Al<sub>2</sub>C<sub>4</sub>Nb<sub>3</sub>Ti<sub>3</sub> (space group #156), +1% biaxial strain parallel to (0001) by DFT (PBEsol) → cell volume per atom 13 Å³/atom
HfO<sub>8</sub>TiZr<sub>2</sub> (space group #111) by DFT (PBE) → ΔE<sub>f</sub> -3.4 eV per atom
BrNTi<sub>2</sub> (space group #187), -1% biaxial strain parallel to (0001) by DFT (PBEsol) (remark: without LO-TO splitting) → highest phonon wavenumber at q = 0 (without LO–TO splitting) 456 cm-1
Ge3Si (space group P3m1), -2.25% biaxial strain in the (0001) plane, other dimensions held by DFT (PBEsol) → average nearest-neighbor distance 2.388 Å, shortest Ge–X distance (X in the first shell) 2.385 Å, distance from germanium to the furthest atom in its first coordination sphere 2.445 Å
AlAsIn<sub>2</sub>P<sub>2</sub> (space group #119) by r2SCAN meta-GGA (remark: doubtful: it includes the strain energy of another functional's geometry) → ΔE<sub>f</sub> -0.5 eV per atom
InBSbAs (space group P3m1) by PET-OMat-S (machine-learned potential) → cell volume per atom 24 Å³/atom
InO<sub>4</sub>ScZn (space group #160), under uniaxial strain of -2% in the [11-20] direction by DFT-LDA → calculated minimum direct band gap 1.877 eV
Mo<sub>3</sub>NbS<sub>8</sub> (space group #25), +1.2% biaxial strain parallel to (010) by GFN1-xTB (tight binding) (remark: doubtful: it relaxed to a cell whose proportions differ from the given one's by over 8%) → density of states within about 0.4 eV of the Fermi energy 0.323 states/eV per atom, total energy per atom referenced to zero strain 2.934 meV/atom, mean in-plane normal stress in the tension-positive convention 2.005 GPa